When CsAgF<sub>3</sub> (Cmmm) is calculated with r²SCAN, the unit-cell parameter a is 8.933 Å, the cell length b is 8.933 Å and the c-axis lattice parameter is 4.378 Å.
We ran DFT-LDA on a (11-20) slab of K<sub>2</sub>Pb<sub>2</sub>AsSb (P3m1) (6.6 Å film) and found that its electron affinity is 3.17 eV.
When Pd<sub>5</sub>Au (Cmmm) is calculated with WC, the D(E) averaged from about 0.2 eV below to about 0.2 eV above E<sub>F</sub> is 1.815 states/eV per atom.
When a (100) slab of In<sub>3</sub>Al<sub>2</sub>AsSb<sub>4</sub> (I-4m2) (8.9 Å film) is calculated with PET-MAD-S 1.6 (machine-learned potential), the γ<sub>surf</sub> is 0.51 J/m^2.
When TaVSi<sub>2</sub>P<sub>2</sub> (P4mm) is calculated with r²SCAN, the mean atomic volume is 14.2 A^3/atom.
We ran HSE on a (11-20) slab of La<sub>2</sub>NiTiO<sub>6</sub> (R-3) (11.1 Å film) (remark: not the ground state) and found that its highest spin magnetic moment among all atomic sites is 1.730 μB.
When the Bi<sub>Te</sub> defect in HgZn<sub>3</sub>Se<sub>3</sub>Te (P3m1) (1 in 4) is calculated with DFT-LDA (remark: doubtful: the moment doesn't fit the electron count, so bands are partly filled on this k-mesh), the total spin magnetic moment of the cell is 0.663 μB and the highest spin magnetic moment among all atomic sites is 0.223 μB.
When BaAg2VSe4 (I222) is calculated with GGA-PBEsol, the heat of formation is -0.72 eV atom⁻¹.